At the r2SCAN+SOC level, the (100) surface of Pd3AuIn [Cmcm] (9.2 Å film) shows a workfunction of 4.8 eV. At the r²SCAN level, ordered InTe0.5S0.5 [Pmn21] (remark: doubtful: it relaxed to a cell whose proportions differ from the given one's by over 8%) shows a softest optical mode frequency at q = 0 (negative if unstable) of 33.80 cm^-1. At the PBEsol level, Zn3CuAg2(010) [Cmmm] (6.3 Å thick film) shows a near-Fermi-level density of states (DOS, window half-width ≈ 0.2 eV) of 0.412 states/eV per atom. At the TM level, a Sn-on-Cr substitution (Sn_Cr) in VCr3MgS8 [R3m] (1 out of 6) shows a total spin moment m_s of the cell of 16 μ_B and a largest local spin magnetic moment μ_spin of 2.845 μ_B.